Computed values

(0001) LaF$_3$ surface, ligand transfer F* + AlCl(CH3)2 → CH3* + AlFCl(CH3), which hands CH3 to a top La atom (originally bonded to 9 F; already with 1 CH3 in place of as many F), A = 1.33 nm² per surface cell by r²SCAN+rVV10 → interatomic C-La distance in the activated complex (bond made by the reaction) 2.74 Å, interatomic Al-F distance in the activated complex (bond made by the reaction) 1.77 Å, r(Al-C) at the TS, bond broken 2.61 Å, lower bound for the TS imaginary mode (magnitude) 266 cm^-1